Simulation summary

oxygen vacancy with incorporated sulfur near the interface between amorphous HfO2 and the amorphous In2O3 beneath it (a-In2O3 side of interface 1, d = 2.4 Å) was studied in TASK (remark: one site in one model; shallow levels aren't counted; the passivant doesn't stay bonded at the defect; a nearby site is lower; a lower state of another sort isn't counted; includes a wider rearrangement of the stack; a more oxidized form may be more stable; its depth differs with its charge), where its stable charge state at the a-In2O3 VBM equals 6 e and its stable charge state at the CBM of amorphous In2O3 equals 0.00 e.